Computed values

| crystal | symmetry | system | theory | result |
|---|---|---|---|---|
| Cu2AlRhO4 | R-3m | H_i | the study of a defect (r2SCAN, against HSE06's band edges) | defect's formation energy in mid-gap, under the growth that favours it 1.75 eV; formation energy of interstitial H⁺ at the valence-band top 0.38 eV |
| BaLuInO4 | Pnma | H_i | the study of a defect (r2SCAN+rVV10, against HSE06's band edges) | defect's formation energy in mid-gap, under the growth that favours it 0.58 eV; formation energy of interstitial H⁺ at the valence-band top, from H2 gas -1.62 eV |